When WB2S4 (R-3m) is calculated with r2SCAN+rVV10, the mass per unit volume is 5.08 g/cm3, the energy relative to competing phases is 13 meV per atom and the cohesive energy is 5.42 eV/atom. When Cs4Ge3Si (P-43n) is calculated with hybrid DFT (HSE06), the computed band gap is 1.97 eV.